Crystal  Space group  Case  Theory  Mean density of states in a window of roughly ±0.4 eV centred on E_F [states/eV per atom]
Zr₈C₄O  #115  neutral V_{Zr} center (site 1 of 4), cell size N_atoms = 26  optPBE-vdW  0.565
Ti7Bi  I4/mmm  Sc substituting for Ti (next to 4 Bi and 8 Ti), 1 in 28  HSE06  0.735
Pt₂PdSb₂  #166  Ga_{Sb} center, 1 out of 14  HISS  0.288
Y₈Ge₅Te  #82  Bi_{Ge} center (site 1 of 2), 1 out of 10  HSE12s  0.675
Pd₂CsF₅  #15  neutral V_{F} center (site 1 of 2), cell size N_atoms = 32  rev-vdW-DF2  0.348
CuMgSb  #36  Se_{Sb} center, 1 out of 8  TASK  0.141
Al₂Zr₃HfC₂  #156  Ge_{C} center (next to 6 Zr), 1 out of 8  PBEsol  0.423
Y8NSe3S3  R-3m  -  LDA  0.409